Computed values

Crystal & Case & Functional & Remark & Gibbs energy of the first transition state relative to the separated reactants (Si-F forms and 2 H transfers, 25 °C) [kJ/mol] \\
\hline
the aqueous cleavage of the Si-H bond of SiH-H on an edge of a ten-atom cage cut from silicon and capped with H, as on a (100) face (a cluster model of silicon) by HF2⁻ & 3 further explicit waters, etchant at 1 mol/L, associative path & ωB97M-V/SMD//B3LYP-D4 & this method missed its lab check & 70.0 \\